Calculated properties

Crystal; Symmetry; Theory; Integrated intensity of the strongest infrared band [km/mol per formula unit]; ΣI_IR/V (all modes) [km/mol per Å³]; Ratio of strongest-line to total infrared intensity (I_max/I_tot) [%]; Maximum zone-center phonon frequency without the nonanalytic correction [1/cm]
Zr3SnO8; #121; r2SCAN; 3505; 98.62; 26; 717
double perovskite La2MnTiO6; -; r2SCAN; 1328; 98.47; 11; 656